{"formula": "hydrogen-covered germanium (001) 2×1 surface", "case": "reaction GeH4(g) + H* → GeH3* + H2(g) (exchange with a surface group; the molecule's Ge atom gives one of its own H atoms to the leaving group, and takes the surface's) at a surface Ge atom, 2.56 nm² surface cell", "xc": "r2SCAN+rVV10", "r(Ge-Ge), bond formed, in the product geometry [angstrom]": 2.42, "Ge-H bond length of the newly formed bond in the product [angstrom]": 1.53}